First-principles data

SiHMe3 adsorbed on β-Si3N4(0001) with 6.0 F and 6.0 NH per nm², coverage 0.67 per nm², intact
functional: rev-vdW-DF2//r²SCAN+rVV10
remark: not checked against measurements
energy of adsorption, negative when adsorption is favorable: -0.49 eV

AlSb [F-43m], Zn on Al's site, charge -1, no free-carrier scattering, 1e20 defects/cm³
functional: r²SCAN + T-matrix and Boltzmann transport
remark: this method missed its lab check on dopants that give free carriers; the defect's scattering is probably a little low
lattice thermal conductivity suppression (1 − κ$_{L}$/κ$_{L}$,0) at 300 K: 37 %
defect-induced thermal resistivity at 300 K: 9.2 m K/kW

gas-phase reaction GeMe3Cl → GeMe3 + Cl
functional: a collision-limit estimate on r²SCAN-D4//PBE0-D3(BJ)
remark: not checked against measurements
log10 of the upper limit to the high-pressure-limit rate constant (s⁻¹) at 200 °C: -30.6
log10 of the upper limit to the high-pressure-limit rate constant (s⁻¹) at 300 °C: -22.3
log10 of the upper limit to the high-pressure-limit rate constant (s⁻¹) at 400 °C: -16.5

monoclinic HfZrO$_{4}$ [P2$_{1}$], Ti$_{Hf}$ center, an ordered alloy
functional: HSE06
Ti–O nearest-neighbour bond length for charge +2: 1.85 Å
Ti displacement from the ideal lattice site, charge state +2: 0.36 Å
Ti–O nearest-neighbour bond length for charge 0: 1.85 Å
Ti displacement from the ideal lattice site, charge state 0: 0.08 Å
Ti–O nearest-neighbour bond length for charge -1: 2.01 Å
Ti displacement from the ideal lattice site, charge state -1: 0.07 Å